DFT results

compound & space group & system & method & remark & maximum zone-center phonon frequency (no LO-TO splitting) [1/cm] \\
\hline
CaPbSe$_2$ & No. 123 & keeping the SrPbSe$_2$ lattice & PBEsol & without LO-TO splitting & 132 \\
Ti$_2$IrAg & No. 123 & keeping the Sc$_2$IrAg lattice & MACE-MPA-0 (machine-learned potential) & without LO-TO splitting & 211 \\
Ta$_2$ZrN$_3$ & No. 190 & - & PBEsol & without LO-TO splitting & 689 \\
NbRh & No. 221 & keeping the MnRh lattice & r2SCAN & without LO-TO splitting & 155 \\
Hf2TiS6 & P-3m1 & - & rVV10 & without LO-TO splitting & 329 \\
Hf$_3$NbN$_4$ & No. 25 & - & SevenNet-0 (machine-learned potential) & without LO-TO splitting & 575 \\
Nb$_4$Mo$_3$Pt & No. 47 & biaxially strained by +4.5% in the (001) plane & r2SCAN & without LO-TO splitting & 246 \\
MAX-phase Zr$_2$InN & - & biaxially strained by -1% in the (11$\bar{2}$0) plane & r2SCAN & without LO-TO splitting & 523 \\
VRh$_2$Pt & No. 123 & - & PBEsol & without LO-TO splitting & 231 \\
Ta$_2$WTi & No. 216 & - & r2SCAN & without LO-TO splitting & 228 \\
Heusler MnCo$_2$Si & - & - & BLYP & without LO-TO splitting & 268 \\
ZrRhP & No. 216 & - & PBEsol+SOC & without LO-TO splitting & 258 \\
CaCo$_2$Ge$_2$ & No. 139 & - & rev-vdW-DF2 & without LO-TO splitting & 301 \\
CaLaIr & No. 156 & keeping the SrLaIr lattice & PBEsol & without LO-TO splitting & 169 \\
GeC2N4 & Pn-3m & on the lattice of SiC2N4 & vdW-DF3-opt2 & without LO-TO splitting & 2641 \\
RbKAgAs & P21/m & - & r²SCAN+D3(BJ)-ATM & without LO-TO splitting & 225 \\
Ba$_2$Te$_2$SeS & No. 1 & biaxially strained by +1.2% in the (001) plane & r2SCAN & without LO-TO splitting & 292 \\
TaSi & No. 62 & uniaxial strain ε = -1% along [001] & r2SCAN & without LO-TO splitting & 449 \\
Pb$_3$Sn$_3$S$_2$Se$_4$ & No. 164 & uniaxial strain ε = +0.75% along [1$\bar{1}$00] & PBEsol & without LO-TO splitting & 224 \\
AuBO2 & Fmmm & - & HSE06 & without LO-TO splitting & 1228 \\
LuWN3 & R3c & - & PBEsol & without LO-TO splitting & 959 \\
La$_2$PdGe & No. 38 & - & PET-MAD-S 1.6 (machine-learned potential) & without LO-TO splitting & 145 \\
CaSb$_2$O$_6$ (calcium metaantimonate) & No. 12 & - & r2SCAN & without LO-TO splitting & 785 \\
Ag$_2$ZrCl$_6$ & No. 148 & (0001) plane strained biaxially by +2%, remaining dimensions unchanged & r²SCAN+D3(BJ) & without LO-TO splitting & 323 \\